Within DFT (PBEsol), FeNiF4 (Cmmm) is found to have a total magnetic moment per atom of 0.38 μB/atom. Within DFT (PBE), a sheet of InSbSeTe2 (remark: doubtful) is found to have a conduction band minimum below the vacuum level of 4.40 eV.